First-principles data

Cu (Fm-3m), Si-S pair (Si on Cu's site and S on Cu's site), 108-site supercell; r²SCAN; pair separation r(Si–S) for the most stable structure identified 3.79 angstrom